Computed values

clean α-Al2O3(0001) surface, Cl atom (bonded to W; Cl-W 2.29 Å) of intact adsorbed WOCl4, coverage 0.73 × 10¹⁴ cm⁻² by r2SCAN ΔSCF on r2SCAN+rVV10 geometries (remark: not checked against measurements; partly dissociated, with a bond stretched by over 18%; at best metastable, as a reacted form is lower; a bond of the surface opens) → ΔBE_initial(Cl 2p3/2) vs. Cl bonded to W in WOCl4(g) -0.50 eV
clean Pt(111) surface, Cl atom (bonded to Hf) of intact adsorbed HfCl4, coverage 0.94 × 10¹⁴ cm⁻² by r2SCAN ΔSCF on r2SCAN+rVV10 geometries (remark: not checked against measurements) → Cl 2p3/2 BE shift, initial-state part (adsorbate-free surface WF added, reference: Cl bonded to Hf in gas-phase HfCl4) -0.42 eV
bare Al(111), Cl atom (bonded to W) of intact adsorbed WCl5, coverage 0.91 per nm² by r2SCAN ΔSCF on r2SCAN+rVV10 geometries (remark: not checked against measurements; may be in another magnetic state) → Cl 2p3/2 BE shift, initial-state part (adsorbate-free surface WF added, reference: Cl bonded to H in gas-phase HCl) -2.14 eV
p(2×2) asymmetric-dimer reconstruction of clean Si(100), Cl atom (bonded to Ta; Cl-Ta 2.25 Å; one of 2 alike) of intact adsorbed TaCl5, coverage 0.85 × 10¹⁴ cm⁻² by r2SCAN ΔSCF on r2SCAN+rVV10 geometries (remark: not checked against measurements; partly dissociated, with a bond stretched by over 18%; at best metastable, as a reacted form is lower) → initial-state Cl 2p3/2 core-level shift vs. Cl bonded to Ta in gas-phase TaCl5, averaged over 5 such atoms 0.78 eV
a-HfO2 with F coverage of 6.7 nm⁻², Cl atom (in ClF; bonded to F) of reacted ClF3 (split into ClF2 (on Hf) and F (on Hf)), coverage 0.84 × 10¹⁴ cm⁻² by r2SCAN ΔSCF on r2SCAN+rVV10 geometries (remark: not checked against measurements; one small patch, and a learned potential made the glass; the surface is metastable, as it has a lower form; other products may be lower) → initial-state contribution to the Cl 2p3/2 core-level shift relative to Cl bonded to 3 F in gas-phase ClF3 -4.59 eV